Relaxed structures from a DFT study of a neutral P atom on As's site in clean GaAs(001)-c(4×4)β, strained by −3.0% in its plane

They can include metastable forms and reference structures, such as a clean host or a free molecule. Learned potentials proposed many of the starting structures, and made any amorphous part.

A slab (As61Ga48H12P), relaxed in r2SCAN+rVV10 with the first 28 atoms held:
122
Lattice="10.9565 0 0 0 10.9565 0 0 0 32.5" pbc="T T F"
H 3.302 0.563 6
H 8.78 0.563 6
H 4.915 2.176 6
H 10.394 2.176 6
H 0.563 3.302 6
H 6.041 3.302 6
H 3.302 6.041 6
H 8.78 6.041 6
H 4.915 7.654 6
H 10.394 7.654 6
H 0.563 8.78 6
H 6.041 8.78 6
As 4.109 1.37 7.02
As 9.587 1.37 7.02
As 1.37 4.109 7.02
As 6.848 4.109 7.02
As 4.109 6.848 7.02
As 9.587 6.848 7.02
As 1.37 9.587 7.02
As 6.848 9.587 7.02
Ga 0 0 8.461
Ga 5.478 0 8.461
Ga 2.739 2.739 8.461
Ga 8.217 2.739 8.461
Ga 0 5.478 8.461
Ga 5.478 5.478 8.461
Ga 2.739 8.217 8.461
Ga 8.217 8.217 8.461
As 1.383 1.33 9.907
As 6.861 1.331 9.918
As 4.068 4.122 9.912
As 9.549 4.122 9.906
As 1.383 6.808 9.917
As 6.862 6.809 9.904
As 4.068 9.602 9.906
As 9.548 9.602 9.912
Ga 5.43 2.697 11.331
Ga 10.916 2.699 11.317
Ga 5.439 8.177 11.311
Ga 10.918 8.185 11.33
Ga 2.66 5.394 11.405
Ga 8.141 5.402 11.385
Ga 2.663 10.88 11.391
Ga 8.148 10.883 11.405
As 4.047 1.321 12.794
As 9.557 1.328 12.793
As 1.294 4.022 12.837
As 6.781 4.041 12.822
As 4.067 6.807 12.776
As 9.538 6.799 12.777
As 1.302 9.531 12.838
As 6.772 9.512 12.821
Ga 8.18 2.687 14.248
Ga 5.413 5.432 14.242
Ga 10.881 5.424 14.248
Ga 2.705 8.162 14.247
Ga 8.172 8.154 14.242
Ga 5.405 10.899 14.248
Ga 2.65 2.634 14.285
Ga 10.934 10.952 14.285
P 1.317 1.311 15.703
As 6.796 1.311 15.67
As 4.04 4.048 15.673
As 9.537 4.049 15.721
As 1.318 6.789 15.67
As 6.796 6.789 15.701
As 4.041 9.544 15.721
As 9.537 9.545 15.673
Ga 10.945 2.645 17.12
Ga 5.419 2.678 17.105
Ga 2.672 5.414 17.115
Ga 10.912 8.17 17.105
Ga 2.639 10.939 17.129
Ga 8.164 10.905 17.115
Ga 8.154 5.424 17.172
Ga 5.43 8.16 17.162
As 4.041 1.345 18.571
As 9.546 1.285 18.571
As 1.342 4.038 18.578
As 6.769 4.021 18.582
As 4.024 6.773 18.575
As 9.563 6.815 18.574
As 1.282 9.543 18.578
As 6.811 9.56 18.582
Ga 8.168 2.657 20.007
Ga 5.34 5.344 20.012
Ga 10.923 5.419 20.007
Ga 2.66 8.165 20.007
Ga 8.243 8.24 20.011
Ga 5.415 10.926 20.007
Ga 2.691 2.688 20.078
Ga 10.892 10.895 20.078
As 6.792 6.792 21.261
As 9.608 3.975 21.413
As 3.973 9.609 21.414
As 1.314 1.313 21.497
As 6.792 1.313 21.499
As 1.314 6.792 21.499
As 4.027 4.028 21.615
As 9.556 9.556 21.615
Ga 8.166 5.418 22.625
Ga 5.418 8.167 22.624
Ga 8.263 0.138 23.034
Ga 5.321 2.489 23.032
Ga 10.924 2.661 23.005
Ga 2.488 5.321 23.034
Ga 0.139 8.263 23.033
Ga 2.659 10.923 23.006
As 6.854 4.15 24.192
As 9.434 6.731 24.192
As 4.15 6.854 24.191
As 6.73 9.434 24.192
As 3.919 1.299 24.616
As 9.664 1.33 24.616
As 1.298 3.92 24.617
As 1.328 9.663 24.617
As 8.532 3.219 25.731
As 10.363 5.049 25.731
As 5.881 5.882 25.665
As 7.699 7.699 25.667
As 3.22 8.534 25.73
As 5.05 10.365 25.731
